Simulation summary

N_O near the Al2O3/GaN(0001) interface, depth 0.8 Å in the amorphous Al2O3 from interface 1 (Ga-polar (0001) GaN/a-Al2O3), site with 2 Al and 1 Ga neighbours; HSE06 (remark: one site in one model; this method missed its lab check); isotropic hyperfine coupling constant A_iso of the 14N nucleus with the most spin density, charge state 0: 29.1 MHz
interstitial N atom in the vicinity of the a-Al2O3/a-InGa3Zn2O8 interface, 0.7 Å into the amorphous InGa3Zn2O8 from interface 2, bonded to 1 In + 2 O at charge +3, bonded to 1 Ga + 1 O + 2 Zn at charge -1; HSE06 (remark: one site in one model; this method missed its lab check); isotropic hyperfine coupling constant A_iso of the 14N nucleus with the most spin density, charge state +2: 11.8 MHz
an O vacancy with added NH near the interface of amorphous HfO2 on amorphous In2O3, 0.6 Å into the amorphous In2O3 from interface 1; HSE06 (remark: one site in one model; the passivant doesn't stay bonded at the defect; the defect moves or rebonds away from this site; this method missed its lab check); isotropic hyperfine coupling constant A_iso of the 14N nucleus with the most spin density, charge state +5: 40.9 MHz
O vacancy with added N near the amorphous HfO2/amorphous In3GaZn2O8 interface, a-In3GaZn2O8 side of interface 1, d = 6.4 Å; HSE06 (remark: one site in one model; the defect moves or rebonds away from this site; its depth differs with its charge; this method missed its lab check); isotropic hyperfine coupling constant A_iso of the 14N nucleus with the most spin density, charge state +4: 44.5 MHz
near-interface Ga vacancy in a pseudomorphic Al0.25Ga0.75N/GaN(0001) heterostructure, d = 1.0 Å from interface 1 into GaN, (0001) Ga-face of GaN abutting Al0.25Ga0.75N, NN: 4 N; HSE06 (remark: one site in one model; the defect moves or rebonds away from this site; this method missed its lab check); isotropic hyperfine coupling constant A_iso of the 14N nucleus with the most spin density, charge state +2: 68.1 MHz
O vacancy with 2 N in place of 2 O beside it near the interface of amorphous SiO2 on amorphous InGaZnO4, a-SiO2 side of interface 1, d = 0.3 Å; HSE06 (remark: one site in one model; involves a charge at which two N have bonded as N2 or its anion; this method missed its lab check); isotropic hyperfine coupling constant A_iso of the 14N nucleus with the most spin density, charge state +5: 29.2 MHz
NH-decorated O vacancy near the interface of amorphous Al2O3 on a MoS2 monolayer, a-Al2O3 side of interface 1, d = 1.5 Å; HSE06+D3(BJ) (remark: one site in one model; this method missed its lab check); isotropic hyperfine coupling constant A_iso of the 14N nucleus with the most spin density, charge state +1: 25.8 MHz
Al vacancy near the SiO2/polar-Al0.25Ga0.75N interfaces, 5.9 Å deep in Al0.25Ga0.75N, measured from interface 1 (metal-polar (0001) face of Al0.25Ga0.75N against SiO2), 4 N neighbours; HSE06 (remark: one site in one model; a broken-symmetry spin state; this method missed its lab check); isotropic hyperfine coupling constant A_iso of the 14N nucleus with the most spin density, charge state 0: 30.8 MHz